Calculated properties

magnesium oxide (No. 225), Sn-for-Mg substitution (SnMg), charge +2, atom: Mg with 6 O at 2.04 to 2.16 Å, 3.1 Å from the defect
functional: PBEsol ΔSCF on r2SCAN geometries
remark: such values missed their lab check, which had only other elements; the frozen core may make Mg's shifts 10 to 20% too large
change in magnesium 2p binding energy from its perfect-crystal value: 0.85 eV